Computed values

reaction Rh(cod)(Cp)* → Rh(Cp)* + cod* on Rh(111) precovered with 7.6 CO per nm², 1.57 nm² cell, cod: 1,5-cyclooctadiene
functional: harmonic transition-state theory on RPBE//rev-vdW-DF2
remark: the barrier may be too high, as the path starts above the reactants' lowest state; DFT didn't follow the whole path; may be too fast, as any rise to the separated fragments isn't counted; the reactant is unbound in this method, so this means little
log10 k$_{fwd}$ (s⁻¹) at 200 °C: -19.9
log10 k$_{fwd}$ (s⁻¹) at 300 °C: -14.1
log10 k$_{fwd}$ (s⁻¹) at 400 °C: -10.1

reaction Ru(acac)3* → Ru(CH$_3$C(O)CHC(CH$_2$)O)(acac)2* + H* on Ru(10$\bar{1}$5) predosed with 5.9 NH per nm², 1.69 nm² cell, acac: acetylacetonate
functional: harmonic transition-state theory on rev-vdW-DF2
remark: this method missed its lab check on clean surfaces' barriers; the layer rearranges into a higher form than its reference, and a lower one may exist; the search may have missed a lower arrangement of the layer; may be too fast, as any rise to the separated fragments isn't counted
log10 k$_{fwd}$ (s⁻¹) at 200 °C: 8.8
log10 k$_{fwd}$ (s⁻¹) at 300 °C: 9.4
log10 k$_{fwd}$ (s⁻¹) at 400 °C: 9.9
log10 of the probability of reaction per impinging gas molecule at 300 °C, provided the layer does not block it: 0.0

loss of one H atom from adsorbed Ir(CH$_2$CHCH$_2$)(CO)$_3$ to the Ir(211) surface, leaving Ir(CH$_2$CHCH)(CO)$_3$* and H*, at an oxygen precoverage of 7.7 atoms per nm², lateral cell area: 1.82 nm²
functional: harmonic transition-state theory on RPBE//rev-vdW-DF2
remark: an adsorbed state may be short-lived; it may split as it lands; a lower path, on which other bonds change too, may exist; the path may rise further; only an estimate, as no saddle converged; may be too fast, as any rise to the separated fragments isn't counted; the reactant is unbound in this method, so this means little
log10 k$_{fwd}$ (s⁻¹) at 200 °C: 1.9
log10 k$_{fwd}$ (s⁻¹) at 300 °C: 3.8
log10 k$_{fwd}$ (s⁻¹) at 400 °C: 5.1

bond-breaking step HCHO* → HCO* + hydrogen adatom on molybdenum (110) with a preadsorbed CO density of 12.5 nm⁻², lateral cell area: 1.12 nm²
functional: harmonic transition-state theory on rev-vdW-DF2
remark: this method missed its lab check on clean surfaces' barriers; the barrier may be too high, as the path starts above the reactants' lowest state
log10 k$_{fwd}$ (s⁻¹) at 200 °C: 8.7
log10 k$_{fwd}$ (s⁻¹) at 300 °C: 9.5
log10 k$_{fwd}$ (s⁻¹) at 400 °C: 10.1
log10 of the backward rate constant in site⁻¹ s⁻¹ at 300 °C and unit coverages: 5.5